First-principles data

Calculations on a phosphorus dopant on an oxygen site (next to 1 Nb and 2 V) in tetragonal VNbO4 (I-4m2, #119) (1 of 20 replaced) with HSEsol yield a net spin moment of the cell of 7 μB and a largest spin moment on one atom of 1.646 μB.
With PET-OMat-S (machine-learned potential), we obtain for a palladium dopant on a nickel site in hexagonal SrNi2Zn3 (P6/mmm, #191) (1 of 12 replaced) a substitution energy of -0.83 eV.
Calculations on a neutral platinum vacancy defect (site 3 of 3) in monoclinic Pt5Sn (C2/m, #12) (36-site supercell, μ_Pt at the Pt-rich limit) with DFT (PBEsol) yield a formation energy of 0.61 eV.
Calculations on a nanosheet of rhombohedral CaTlTeI (R3m, #160) (3-layer-thick film) with r²SCAN+rVV10 yield a cleavage energy of 0.58 J/m2.
With mBEEF, we obtain for the (11-20) surface of rhombohedral NiCuAl3 (R3m, #160) (5.5 Å thick layer) (remark: doubtful) a density of states within about 0.2 eV of the Fermi level of 0.417 states/eV per atom.
With r²SCAN+rVV10, we obtain for Ni substituting for Si in beta-Sr2SiO4 (P21/c) (1 in 4) a computed widest gap near the Fermi level of 2.585 eV and a computed gap between filled and empty levels of 0.313 eV.
With rMS-RPBEl, we obtain for Zr substituting for Hf in Mg3Hf2 (R-3m) (1 in 14) a density of states within about 0.4 eV of the Fermi level of 0.641 states/eV per atom.
With HSE06 hybrid DFT, we obtain for a (010)-oriented film of Mg3Ga2Al (thickness ≈ 7 Å, indexed as {001} in the underlying tetragonal cell, Ag substituted for the outermost Mg) a computed band gap of 0.00 eV.
Calculations on a (10-11)-oriented film of Ta5Nb2Ni6 (approximately 8 Å thick, indexed in the ordered unit cell, with V on the outermost Nb sites) with HISS yield a density of states within about 0.2 eV of the Fermi level of 0.661 states/eV per atom.
Calculations on monoclinic Mg2Zn3Al2 (C2/m, #12) with SevenNet-l3i5 (machine-learned potential) (remark: doubtful: it relaxed to a cell whose proportions differ from the given one's by over 8%) yield a volume of 17.4 Å³/atom.
Calculations on rhombohedral Ta4Nb3 (R-3m, #166) with DFT (PBEsol) yield a volume of 17.6 Å³/atom.
Calculations on the (100) surface of orthorhombic Pt4CuAl3 (Fmmm, #69) (7.9 Å thick layer) with PET-OMAD-S (machine-learned potential) yield a surface energy of 1.73 J/m2.
With DD-PBE0, we obtain for an oxygen dopant on a fluorine site in monoclinic CsHgFCl2 (P21/m, #11) (1 of 6 replaced) (remark: doubtful) a computed widest gap near the Fermi level of 4.746 eV.
With r²SCAN+D3(BJ)-ATM, we obtain for a nanosheet of monoclinic Hf2Ti2VSe10 (C2/m, #12) (1 ML) a magnetic moment of 0.09 μB/atom.
With r²SCAN+SOC, we obtain for orthorhombic TiB (Pnma, #62) a density of states within about 0.4 eV of the Fermi level of 0.493 states/eV per atom.
Calculations on trigonal In8N5As3 (P3m1, #156) with OFR2 yield a density of states within about 0.4 eV of the Fermi level of 0.098 states/eV per atom.
Calculations on a (001)-oriented film of ErTiGe (ca. 8 Å thick, outermost erbium exchanged for yttrium) with HSE06 hybrid DFT yield a computed band gap of 0.00 eV.
Calculations on a (100)-oriented film of NbFe4B2 (approximately 8 Å thick, indexed in the ordered unit cell, with Ru on the outermost Fe sites) with r2SCAN meta-GGA (remark: doubtful: the cells may be in different spin or electronic states, so their differences needn't come from the stated change) yield a density of states within about 0.2 eV of the Fermi level of 0.935 states/eV per atom.
Calculations on a neutral platinum antisite on the cobalt site in tetragonal Co2Pt (I4/mmm, #139) (27-atom supercell) with DFT (PBEsol) yield a mean outward shift of the defect site's first shell of neighbours of 0.051 Å and a largest shift of a host atom of 0.124 Å.
With r²SCAN+rVV10, we obtain for a tellurium dopant on a lead site in rocksalt PbSe (1 of 16 replaced) (remark: doubtful) a substitution energy of 2.29 eV.
With BEEF-vdW, we obtain for monoclinic PdCuP2O7 (C2, #5) (remark: not the ground state) a density of states within about 0.4 eV of the Fermi level of 0.518 states/eV per atom, a spin polarisation near the Fermi level of -6.68 % and a largest spin moment on one atom of 0.658 μB.
With HSE06 hybrid DFT, we obtain for MgSc2Co (P4/mmm) a density of states within about 0.2 eV of the Fermi level of 0.252 states/eV per atom, a spin polarisation near the Fermi level of 83.98 % and a largest spin moment on one atom of 1.615 μB.
Calculations on the (001) surface of monoclinic Sc3Ag2Ga4 (C2/m, #12) (21.8 Å thick layer) with r²SCAN+rVV10 yield a surface energy of 1.34 J/m2.
With r²SCAN+rVV10, we obtain for the (11-20) surface of SrSbAsO6 (P312) (7.7 Å film) an electron affinity of 4.58 eV.
With DFT (PBEsol), we obtain for rhombohedral Ru2Rh2Co3 (R3m, #160) a lowest optical phonon at the zone centre (negative if imaginary) of 63.03 cm⁻¹.
With HSE06 hybrid DFT, we obtain for rhombohedral Nb7Rh (R-3m, #166) a density of states within about 0.4 eV of the Fermi level of 0.710 states/eV per atom.
With r2SCAN meta-GGA, we obtain for a neutral N vacancy in Zr5N2 (P-1) (28-atom cell) a mean outward shift of the defect site's first shell of neighbours of 0.060 Å and a largest shift of a host atom of 0.091 Å.
With HSE06 hybrid DFT, we obtain for monoclinic Cs4RuO4 (C2/m, #12) a formation energy of -1.17 eV/atom.
With r2SCAN meta-GGA, we obtain for a neutral Ti-on-Cr antisite in TiCrN (P4/nmm) (24-atom cell) a largest shift of a host atom of 0.070 Å.
With HSE06 hybrid DFT, we obtain for the (100) surface of tetragonal Ta4CoSi (I422, #97) (6.1 Å thick layer) a computed band gap of 0.00 eV.
Calculations on the (001) surface of tetragonal LaZr8 (I4/mmm, #139) (6.8 Å thick layer) with r²SCAN+SOC yield a work function of 3.42 eV.
With r2SCAN meta-GGA, we obtain for tetragonal PtNi8 (I4/mmm, #139) (remark: without LO-TO splitting) a highest zone-center phonon of 278 cm-1.